Within PBEsol ΔSCF on r2SCAN+rVV10 geometries, a surface Ni atom (bonded to 9 Ni, and to Mo of the adsorbate; 0.2 Å below the adsorbate-free surface's top heavy atom) beside the adsorbed product of the step MoCl5 → MoCl4* + Cl* on bare Ni(111) slab (θ = 1.20 nm⁻²) (remark: its lab check passed, but had no case like this; the product may have lower forms; about the mean of a spin-split line) is found to have a Ni 2p3/2 core-level shift with respect to the substrate line of 0.39 eV.